Computed values

- ZnF2(110) slab, reaction ZnBr* + F* → Zn vacancy + ZnFBr(g) at a top Zn atom (originally bonded to 5 F), 1.65 nm² cell: ωB97M-V//r2SCAN+rVV10 (remark: not checked against measurements) desorption energy of the etch product 3.44 eV
- clean w-ZnO(10-10), reaction Zn(Me2amd)2* + 2 H* (on O) → Zn vacancy holding 2 H + Zn(Me2amd)2(g) (Me2amd = N,N'-dimethylacetamidinate) at a top Zn atom (originally bonded to 3 O), 1.34 nm² cell: HSE06-D3(BJ)//r2SCAN+rVV10 (remark: not checked against measurements; a state may be metastable; crowded by its periodic images) desorption energy of the etch product 4.15 eV
- NiF2(110) slab, reaction Ni(hfac)* + F* → Ni vacancy + NiF(hfac)(g) at a top Ni atom (originally bonded to 5 F), 1.20 nm² cell: RPBE//r2SCAN+rVV10 (remark: not checked against measurements) desorption energy of the etch product 1.51 eV
- bare α-Fe2O3(01-12), reaction Fe(acac)3* + 3 H* (on O) → Fe vacancy holding 3 H + Fe(acac)3(g) at a top Fe atom (originally bonded to 5 O), 1.35 nm² cell: r2SCAN+rVV10 (remark: not checked against measurements; a state may be metastable; another spin state is close in energy; crowded by its periodic images) desorption energy of the etch product 3.36 eV